Computed values

ordered GaPSe1.5Te1.5 [P2/m, No. 10]
functional: r2SCAN
density of electronic states g(E) within roughly 0.2 eV on either side of the Fermi level: 0.261 states/eV per atom

NbMoS4 [R3m]
functional: LDA
remark: doubtful: the average over energy may be far from the value at the Fermi level itself, and can even change the other way
density of electronic states g(E) within roughly 0.2 eV on either side of the Fermi level: 0.449 states/eV per atom